Computed values

According to r2SCAN+rVV10, an N atom (in C4H13N2OTi; bonded to 2 C and Ti; one of 2 alike) of the adsorbed product of the step O-Ti(NMe2)3* + H2O → O-Ti(NMe2)2(OH)* + HNMe2 (earlier: Ti(NMe2)4 binds at O-H and loses NMe2 as HNMe2) on hydroxylated hexagonal La2O3(0001), with 10.0 OH per nm² (coverage 0.83 per nm²) (remark: one of several forms of this termination; the surface is metastable, as it has a lower form; the product may have lower forms) has a d(N–C) of 1.44 Å, a d(N–Ti) of 1.97 Å and a height above the topmost non-hydrogen atom of the adsorbate-free surface of 2.6 Å.